Calculated properties

Mg$_2$CdZnSe$_4$ [Pm, monoclinic]
functional: PET-MAD-S 1.6 (machine-learned potential)
volume: 26.0 Å³ per atom